Computed values

Q: What does r2SCAN+rVV10 give for the reaction [C2H5O]* + MoF6 → F* + [C2H5O]MoF5* at a full inhibitor layer of ethanol (bound by EtOH → C2H5O* + ½ H2; 6.7 per nm²), less one molecule per cell, on bare W(110) surface (1.48 nm² cell) (remark: not checked against measurements; other bonds change too; the reference layer relaxed to a lower form; the top is only an upper limit; the top may be a constrained point on the way into the layer)?
A: The ETS − E(separated reactants) is -1.32 eV.

Task: estimate the rev-vdW-DF2//r2SCAN+rVV10 result for the reaction O-H* + SiMe2(nOct)(NMe2) → O-SiMe2(nOct)* + HNMe2 (SiMe2(nOct)(NMe2) = (dimethylamino)dimethyl(octyl)silane) on a-HfO2 (6.7 OH/nm²) (2.39 nm² cell) (remark: not checked against measurements; one patch of a glass that a learned potential made).
Answer: reaction energy from the separated reactants to the adsorbed products -1.59 eV, net reaction energy with reactants and products at infinite separation -1.02 eV and desorption energy of the gaseous by-product 0.56 eV

Q: What does ωB97M-V//r2SCAN+rVV10 give for the reaction O-H* + ZrCp(NMe2)3 → O-Zr(C5H5)(NMe2)2* + HNMe2 (ZrCp(NMe2)3 = (cyclopentadienyl)tris(dimethylamido)zirconium) at a full inhibitor layer of (dimethylamino)trimethylsilane (bound by SiMe3(NMe2) + H* → SiC3H9* + C2H7N; 2.8 per nm²), less one molecule per cell, on amorphous SiO2 with 4.1 OH per nm² (1.45 nm² cell) (remark: not checked against measurements; one patch of a glass that a learned potential made; the slab has a lower form)?
A: The reaction energy from the separated reactants to the adsorbed products is -1.39 eV.

Q: What does transition-state theory on r2SCAN+rVV10 give for RuO4 adsorbed on a full inhibitor layer of acetic acid (bound by AcOH → C2H3O2* + ½ H2; 5.6 per nm²), less one molecule per cell, on bare TiN(100) (1.78 nm² cell, gas at 10 Pa) (remark: not checked against measurements; its electronic state is in doubt; with estimated vibrations)?
A: The lg θeq for molecular adsorption at 250 °C, with no reactions considered is 0.0.

Task: estimate the r2SCAN+rVV10 result for the reaction Ru(tmm)(CO)3 → Ru(tmm)(CO)2* + CO (Ru(tmm)(CO)3 = tricarbonyl(trimethylenemethane)ruthenium) on Si(100)-(2×1), with one NH2 and one H on each dimer, and every NH2 on the same side of the row (1.18 nm² cell).
Answer: dTS(Ru–N) of the bond formed in the reaction 2.78 Å, dTS(Ru–C) of the bond cleaved in the reaction 2.61 Å, lower bound on the imaginary frequency along the reaction coordinate at the transition state 129 cm^-1 and zero-point energy correction to the transition-state energy relative to the separated reactants -0.03 eV

Q: What does r2SCAN+rVV10 give for tris(acetylacetonato)ruthenium adsorbed on a full inhibitor layer of bis(dimethylamino)dimethylsilane (bound by SiMe2(NMe2)2 → SiC6H17N2* + ½ H2; 1.9 per nm²), less one molecule per cell, on bare Ru(0001) surface (1.57 nm² cell) (remark: it binds more strongly between the inhibitors)?
A: The d(H_ads–Ru_surf), shortest is 2.66 Å, the precursor Ru height relative to the top of the undisturbed layer (highest heavy atom) is 1.8 Å and the q_Bader of the adsorbed molecule is -0.25 e.

Task: estimate the transition-state theory on optB88-vdW//r2SCAN+rVV10 result for the reaction N-H* + MoO2Cl2 → N-MoO2Cl* + HCl on θ-phase TaN(0001) capped by one monolayer of NH in the next N positions (0.89 nm² cell, gas at 10 Pa) (remark: r2SCAN+rVV10 missed its lab check on sticking probabilities; crowded by its periodic images; its electronic state is in doubt; the adsorbed molecule is an ion; with estimated vibrations).
Answer: activation energy of the reaction from the adsorbed state, from the local Arrhenius slope at 250 °C 0.96 eV and log10 of the rate constant from the adsorbed state in s⁻¹ at 250 °C 2.4

Q: What does transition-state theory on optB88-vdW//r2SCAN+rVV10 give for MoO2Cl2 adsorbed on a full inhibitor layer of hexanethiol (bound by HexSH → C6H13S* + ½ H2; 5.9 per nm²), less one molecule per cell, on bare Mo(110) (1.54 nm² cell) (remark: not checked against measurements; it binds more strongly between the inhibitors; the adsorbed precursor is ionized, so this holds only at about one per cell; the reference layer relaxed to a lower form; with estimated vibrations)?
A: The Arrhenius desorption activation energy of the intact molecule at 400 °C is 0.74 eV, the lg(k_des/s⁻¹), molecular desorption, T = 250 °C is 9.3, the lg(k_des/s⁻¹), molecular desorption, T = 400 °C is 10.9 and the lg(k_des/s⁻¹), molecular desorption, T = 550 °C is 11.9.

Q: What does ωB97M-V//r2SCAN+rVV10 give for MoO2Cl2 adsorbed on a full inhibitor layer of octylphosphonic acid (bound by OctPO3H2 → OctPO3H2*; 4.5 per nm²) on a-Al2O3 (7.2 OH/nm²) (1.11 nm² cell) (remark: not checked against measurements; one patch of a glass that a learned potential made; the reference layer relaxed to a lower form; the slab has a lower form)?
A: The molecular ΔE_ads (negative for binding) is -0.45 eV.

Q: What does transition-state theory on optB88-vdW//r2SCAN+rVV10 give for the reaction [C4H10Si]H* + Ru(EtCp)2 → [C4H10Si]Ru(EtCp)* + EtCpH (Ru(EtCp)2 = bis(ethylcyclopentadienyl)ruthenium) at a full inhibitor layer of butylsilane (bound by SiH3(nBu) → SiC4H11* + ½ H2; 6.1 per nm²), less one molecule per cell, on bare Cu(111) (1.48 nm² cell, gas at 10 Pa) (remark: not checked against measurements; from a constrained structure, not a true saddle; its electronic state is in doubt; with estimated vibrations)?
A: The log10 of the rate constant from the adsorbed state in s⁻¹ at 250 °C is -43.9.

Task: estimate the r2SCAN+rVV10 result for the reaction C6H15O3Si* → C6H14O3Si + H* at a full inhibitor layer of trimethoxy(propyl)silane (bound by Si(nPr)(OMe)3 → SiC6H15O3* + ½ H2; 1.8 per nm²) on bare Pt(111) surface (1.67 nm² cell).
Answer: dTS(C–H) of the bond cleaved in the reaction 1.87 Å, dTS(C–Pt) of the bond cleaved in the reaction 2.22 Å, lower bound on the imaginary frequency along the reaction coordinate at the transition state 434 cm^-1 and ZPE correction to the barrier -0.17 eV

Q: What does transition-state theory on r2SCAN+rVV10 give for the reaction N-[C6H12BO2]* + Hf(NMe2)4 → N-Hf(NMe2)3* + [C6H12BO2]NMe2 (Hf(NMe2)4 = tetrakis(dimethylamido)hafnium) at a full inhibitor layer of pinacolborane (bound by HBpin + H* → BC6H12O2* + H2; 1.7 per nm²) on a-Si3N4 with 4.3 NH2/nm² and 4.3 NH/nm² (1.16 nm² cell, gas at 10 Pa) (remark: not checked against measurements; its edge-sharing tetrahedra may be unusually reactive; one patch of a glass that a learned potential made; the slab has a lower form; with estimated vibrations)?
A: The log10(A / s⁻¹) for the reaction from the adsorbed state at 250 °C is 7.0 and the log10 of the rate constant from the adsorbed state in s⁻¹ at 250 °C is -12.9.